Computed values

r²SCAN run on an N dangling bond (backed by three Ga) with added H near the interface of SiO2 on GaN(1-100), 1.0 Å into the GaN from interface 1 (remark: one site in one model; this method missed its lab check) finished: N–H separation at charge state 0 = 1.023 Å, ωe of the N-H stretch, charge state 0 = 3424 1/cm, anharmonic N-H stretch vibration wavenumber, q = 0 = 3278 1/cm, harmonic N-D stretch wavenumber at charge state 0 = 2502 1/cm, anharmonic N-D stretch wavenumber at charge state 0 = 2423 1/cm
transition-state theory with Eckart tunneling on PW6B95-D3(BJ)//ωB97X-D3(BJ) run on gas-phase silylation reaction Rh(CH2CHCH2)3 + Si2H6 → Rh(CH2CHCH2)2(SiH3) + SiH3CH2CHCH2 (remark: not checked against measurements) finished: log10(k∞/cm³ molecule⁻¹ s⁻¹) at 100 °C = -20.9, log10(k∞/cm³ molecule⁻¹ s⁻¹) at 200 °C = -19.7, log10(k∞/cm³ molecule⁻¹ s⁻¹) at 300 °C = -18.9, log10(k∞/cm³ molecule⁻¹ s⁻¹) at 400 °C = -18.4
r²SCAN run on interstitial H atom near the interface of Al2O3 with Al0.25Ga0.75N(0001), Ga-face (0001) Al0.25Ga0.75N against a-Al2O3, interface 1, 2.4 Å into the amorphous side, neighbours 1 O (charge +1) or 3 Al (charge -1) (remark: one site in one model; its depth differs with its charge; the same calculation in HSE06 missed its lab check) finished: effective U for charge state 0 = -3.04 eV
harmonic transition-state theory on RPBE//rev-vdW-DF2 run on step in which adsorbed NH3 and adsorbed I react to give adsorbed NH2 and adsorbed HI on Ni/Si-terminated NiSi(111) finished: log10 of the forward rate coefficient in s⁻¹ per surface site at 200 °C, for unit coverages of the reactants = 0.6, log10 of the forward rate coefficient in s⁻¹ per surface site at 300 °C, for unit coverages of the reactants = 3.0, log10 of the forward rate coefficient in s⁻¹ per surface site at 400 °C, for unit coverages of the reactants = 4.7, log10 of the reverse rate coefficient in s⁻¹ per surface site at 300 °C, for unit coverages of the reacting species = 12.6
HSE06 run on w-AlN:Y with Y at 25% of cation sites, fully relaxed Al36Y12N48 supercell, one special quasi-random structure (remark: the same calculation in r2SCAN+rVV10 missed its lab check) finished: electromechanical coupling coefficient k_t² = 11.6 %
transition-state theory on rev-vdW-DF2//r2SCAN+rVV10 run on amorphous HfO2 with 6.7×10¹⁴ OH/cm², reaction O-H* + HfCp(NMe2)3 → O-Hf(C5H5)(NMe2)2* + HNMe2 (HfCp(NMe2)3 = (cyclopentadienyl)tris(dimethylamido)hafnium) at a full inhibitor layer of benzenethiol (bound by PhSH + OH* → C6H5S* + H2O; 4.2 per nm²), 10 Pa gas pressure, 1.19 nm² cell (remark: not checked against measurements; a higher saddle may lie on the way; a surface atom is drawn up, over an unknown barrier; an unconfirmed saddle; one patch of a glass that a learned potential made; the separated products may be too high; with estimated vibrations) finished: log10 of the net rate per site in s⁻¹ at 150 °C, ignoring competing reactions = -38.9, log10 of the net rate per site in s⁻¹ at 250 °C, ignoring competing reactions = -32.8, log10 of the net rate per site in s⁻¹ at 350 °C, ignoring competing reactions = -28.7
ωB97X-D3(BJ) run on the reactant complex of the gas-phase protolysis BBr3 + HCOOH → BBr2OCHO + HBr, singlet finished: ΔS with respect to the free reactants at 298 K and 1 bar = -164.7 J/(mol K), total Hirshfeld charge of the reactant 1 fragment = -0.34 e
transition-state theory on optB88-vdW//r2SCAN+rVV10 run on bare W(110), reaction [C5H7O2]* + Mo(NtBu)2(NMe2)2 → NMe2* + [C5H7O2]Mo(NtBu)2(NMe2)* (Mo(NtBu)2(NMe2)2 = bis(tert-butylimido)bis(dimethylamido)molybdenum) at a full inhibitor layer of acetylacetone (enol) (bound by Hacac → C5H7O2* + ½ H2; 2.7 per nm²), 1.48 nm² cell, gas at 10 Pa (remark: not checked against measurements; a higher saddle may lie on the way; with estimated vibrations) finished: activation energy for reaction out of the adsorbed state from the Arrhenius equation at 250 °C = 3.78 eV, log10 of the rate constant from the adsorbed state in s⁻¹ at 250 °C = -27.1, lg(k_rev/s⁻¹), T = 250 °C = 1.9, log10 of the site-normalised forward rate (s⁻¹) at 250 °C, reverse step neglected = -33.5